Simulation summary

Within r²SCAN, CuAuZn4 (C2/m) is found to have a Fermi-level DOS including spin-orbit effects of 0.21 per eV per atom.
Ag2CuAlF6 (C2/m) was studied in r²SCAN, where its r2SCAN E_g w/o SOC equals 1.78 eV.